Compound; Symmetry; Case; Method; Result
Si2N2O; Cmc21; +1.2% biaxial strain in the (010) plane; GGA-PBEsol; "first-shell O bond distance (max.) 1.639 Å; strain along the (010) plane normal -0.579 %"
BeCo₂O₃; Imm2, no. 44; (001)-plane biaxial strain: -3%; GGA-PBE; "first-shell O bond distance (max.) 1.687 Å; strain along the (001) plane normal 4.218 %"
W₂MoS₆O₃; Cmmm, no. 65; at p = 3 GPa; GGA-PBEsol; "first-shell O bond distance (max.) 1.874 Å; volumetric strain -2.924 %"
magnesium chromite (MgCr₂O₄); Cmc2₁, no. 36; -; GGA-PBE; first-shell O bond distance (max.) 2.267 Å